compound, space group, case, method, result
CuF3, Im-3, "neutral native Cu interstitial, calculated in a cell of 32 atoms", TM, density of states N(E) averaged over approximately EF ± 0.4 eV 0.455 states/eV per atom
Sr3RhN3(0001) surface, P63/m, thickness t = 7.9 Å, r2SCAN meta-GGA, mean NN distance 2.190 angstrom; extent of the slab's atomic coordinates along the surface normal 5.196 angstrom; minimum nearest-neighbour distance 1.862 angstrom